First-principles data

- Mo₂CrMn₃ intermetallic (No. 166), -0.5% biaxial strain in the (0001) plane: BLYP electronic DOS in a window of about ±0.2 eV centered on the Fermi energy 1.579 states/eV per atom, elastic strain energy 0.827 meV/atom, mean in-plane stress (negative in compression) -1.803 GPa
- Mo₄C₃ (molybdenum carbide) (No. 160): HSE12 electronic DOS in a window of about ±0.2 eV centered on the Fermi energy 0.331 states/eV per atom
- CoRh4Ti5 (P4/mmm): r²SCAN+rVV10 electronic DOS in a window of about ±0.2 eV centered on the Fermi energy 1.212 states/eV per atom
- Ag (No. 225), +1.5% biaxial strain in the (110) plane: v2-sregTM electronic DOS in a window of about ±0.2 eV centered on the Fermi energy 0.273 states/eV per atom, average vF 13.93 10⁵ m/s, direction-averaged ωp 9.018 eV, (ρλ)_avg over directions 8.618 10⁻¹⁶ Ω m² [expt.: unstrained Ag (Fm-3m): plasma energy = 9 eV (approximate, Drude plasma energy)]
- PtCd intermetallic (No. 129): HSE06 electronic DOS in a window of about ±0.2 eV centered on the Fermi energy 0.353 states/eV per atom
- NiSe2 (P-3m1): r²SCAN+rVV10 electronic DOS in a window of about ±0.2 eV centered on the Fermi energy 0.435 states/eV per atom, average vF 4.841 10⁵ m/s
- B2 WMo (Pm-3m): TPSS electronic DOS in a window of about ±0.2 eV centered on the Fermi energy 0.512 states/eV per atom, average vF 6.311 10⁵ m/s
- 2H-Au: PBEsol electronic DOS in a window of about ±0.2 eV centered on the Fermi energy 0.297 states/eV per atom, average vF 12.91 10⁵ m/s, VRH shear modulus G 30.25 GPa, E_VRH 85.77 GPa, C11 229.1 GPa, C12 168.1 GPa [expt.: Au (Fm-3m): shear modulus = 27 GPa (polycrystal, pure, annealed), Young's modulus = 78 GPa (293 K)]